Simulation summary

trigonal CsF6HgY (P312), -1% strain applied along the [0001] axis
functional: PET-MAD-S 1.6 (machine-learned potential)
E_strain: 0.109 meV atom⁻¹
uniaxial stress σ (positive in tension): -0.157 GPa

trigonal Ca3S2Te (P-3m1), biaxially strained by -1.5% in the (0001) plane
functional: r²SCAN+D4
E_strain: 3.965 meV atom⁻¹
⟨σ∥⟩ (tension positive): -1.607 GPa

SrPb5Te6 (C2/m), +4.5% biaxial strain in the (010) plane, other dimensions held
functional: DFT-r2SCAN
E_strain: 37.95 meV atom⁻¹
⟨σ∥⟩ (tension positive): 3.392 GPa

trigonal elemental selenium, biaxially strained by -0.8% in the (11-20) plane
functional: rev-vdW-DF2
E_strain: 0.747 meV atom⁻¹
⟨σ∥⟩ (tension positive): -0.542 GPa

orthorhombic zinc silicon nitride (Pna21), biaxially strained by +1% in the (001) plane
functional: MACE-MPA-0 (machine-learned potential)
E_strain: 2.825 meV atom⁻¹
⟨σ∥⟩ (tension positive): 4.180 GPa

rhombohedral Hg6MgTe7 (R3m), -0.8% strain applied along the [0001] axis
functional: DFT-r2SCAN
E_strain: 0.372 meV atom⁻¹
uniaxial stress σ (positive in tension): -0.412 GPa

Zr4Mo4Al3Ga (Amm2), +2.4% biaxial strain in the (001) plane
functional: DFT-r2SCAN
remark: doubtful
E_strain: 19.18 meV atom⁻¹

wurtzite cadmium(II) selenide, biaxially strained by -1% in the (0001) plane
functional: DFT-PBEsol
E_strain: 1.649 meV atom⁻¹
⟨σ∥⟩ (tension positive): -0.859 GPa